According to PET-OMat-S (machine-learned potential), CoLa2Ba in R-3m has an arithmetic mean of the Voigt and Reuss shear moduli of 7.68 GPa, a VRH Young's modulus of 20.10 GPa, an elastic stiffness constant C11 of 38.84 GPa, an elastic stiffness constant C12 of 14.83 GPa, an elastic stiffness constant C13 of 7.36 GPa and an elastic stiffness constant C33 of 26.47 GPa.
According to PET-OMat-S (machine-learned potential), Co3Fe5B8 in Cm has an arithmetic mean of the Voigt and Reuss shear moduli of 138.5 GPa, a VRH Young's modulus of 354.8 GPa, a maximum zone-centre vibrational frequency of the computational cell of 734.2 cm⁻¹, an energy relative to the composition-weighted average of FeB and CoB in their Pnma forms of 15.21 meV per atom, a Poisson's ratio from the Hill-averaged bulk and shear moduli of 0.281 and a polycrystalline longitudinal sound velocity of 7.971 km s⁻¹.
According to r2SCAN meta-GGA, a neutral gold antisite on the gallium site (5-fold site) in Ga3Au4ScSr2 in P-4m2 (supercell of 30 atoms) has a mean density of states in a window of roughly ±0.4 eV centred on E_F of 0.509 states/eV per atom.
According to DFT-LDA, NbTaSbO7F in Amm2 has a CBM effective mass of 0.30 m0.